| formula | theory | carbon–carbon distance in the transition structure (bond being broken) [Å] | abs(ν_imag) at the TS, rigid slab [cm⁻¹] | net Bader charge of the adsorbate at the transition state [e] | ZPE(TS) − ZPE(reactant state) [eV] |
|---|---|---|---|---|---|
| the reaction CCCCO* → CCC* + CO* on Ru(10-11) | rev-vdW-DF2 | 1.91 | 464 | -1.16 | -0.05 |